Simulation summary

Ni3Si0.75Fe0.25 (Pm-3m), random-alloy phase
functional: r2SCAN
V/N: 11 Å³ per atom

Tb0.75Al0.25B2 (P6/mmm), random-alloy phase
functional: r2SCAN
V/N: 12 Å³ per atom

ZnAlGaO4 (Fd-3m), random-alloy phase
functional: r2SCAN
V/N: 10 Å³ per atom

ordered Mg0.2Cd0.8S (R3m)
functional: r²SCAN+rVV10
V/N: 25 Å³ per atom